Computed values

According to HSE06 with spin-orbit coupling, on the junction's k-mesh, delafossite CuInO2 has a calculated bandgap of the junction crystal including SOC of 1.68 eV.

According to HSE06 with spin-orbit coupling, on the junction's k-mesh, K2NiP2 [Cmcm] has a calculated bandgap of the junction crystal including SOC of 1.91 eV.